Simulation summary

With r2SCAN meta-GGA, we obtain for the (101) surface of SnF4 in I41/amd (ending in F over F and 2 F, from the bulk band edges) an electron affinity of 6.6 eV.
Calculations on the (110) Co$_{2}$Na$_{7}$O$_{6}$Rb surface in C2/m (terminated by half a layer of Rb, with Na beneath, from the bulk band edges) with r2SCAN+U yield an electron affinity of 0.7 eV.
Calculations on the (01-18) surface of ZnInAsTe in R3m (ending in InAs over ZnTe, from the bulk band edges) with r2SCAN+rVV10 yield an electron affinity of 4.4 eV.
Calculations on the (100) pyrite-type ruthenium disulfide surface in Pa$\bar{3}$ (S-terminated, with Ru beneath, from the bulk band edges) with HSE06 hybrid DFT yield an electron affinity of 4.2 eV.
Calculations on the (010) beta-silver metavanadate surface in Cm (AgVO$_{3}$-terminated, with AgVO$_{3}$ beneath, from the bulk band edges) with HSE06 hybrid DFT yield an electron affinity of 4.6 eV.
Calculations on the (101) ordered GaSb$_{0.5}$P$_{0.5}$ surface in I$\bar{4}$2d (Sb-terminated, with Ga beneath, from the bulk band edges) with r2SCAN meta-GGA yield an electron affinity of 3.4 eV.
With r2SCAN+U, we obtain for the (001) nickel orthoborate surface in Pnnm (Ni-terminated, with 2 O beneath, from the bulk band edges) an electron affinity of 2.4 eV.
Calculations on the (001) AgO$_{8}$S$_{2}$Sc surface in C2/m (terminated by half a layer of Ag, with O beneath, from the bulk band edges) with r2SCAN meta-GGA yield an electron affinity of 2.5 eV.
With HSE06 hybrid DFT, we obtain for the (111) surface of NbMoO4 in Cmmm (ending in 2 O over NbMo, from the bulk band edges) an electron affinity of 4.1 eV.
With r2SCAN meta-GGA, we obtain for the (110) cadmium germanium phosphide chalcopyrite surface (P-terminated, with CdGe beneath, from the bulk band edges) an electron affinity of 4.1 eV. In the lab, CdGeP2 (chalcopyrite, I-42d) shows an electron affinity of 3.98 eV.
With HSE06 hybrid DFT, we obtain for the (110) Ba$_{6}$Fe$_{8}$S$_{15}$ surface in I4/m (terminated by half a layer of Ba$_{2}$S, with S beneath, from the bulk band edges) an electron affinity of 2.7 eV.
With HSE06 hybrid DFT, we obtain for the (100) PbC$_{2}$O$_{4}$·2H$_{2}$O surface in Pnma (terminated by 2 O, with 2 H beneath, from the bulk band edges) an electron affinity of 2.2 eV.
With HSE06 hybrid DFT, we obtain for the (010) Hg$_{2}$MgTe$_{3}$ surface in Cc (MgHgTe$_{2}$-terminated, with MgHgTe$_{2}$ beneath, from the bulk band edges) an electron affinity of 4.6 eV.
Calculations on the (101) Cu$_{4}$P$_{3}$Se$_{4}$ surface in P$\bar{1}$ (CuSe-terminated, with P beneath, from the bulk band edges) with r2SCAN meta-GGA yield an electron affinity of 4.2 eV.
Calculations on the (211) cadmium diarsenide surface in I4$_{1}$22 (terminated by half a layer of Cd, with As beneath, from the bulk band edges) with HSE06 hybrid DFT yield an electron affinity of 4.0 eV.
With r2SCAN meta-GGA, we obtain for the (11$\bar{2}$0) copper chromium disulfide surface in R3m (CuCrS$_{2}$-terminated, with CuCrS$_{2}$ beneath, from the bulk band edges) an electron affinity of 4.5 eV.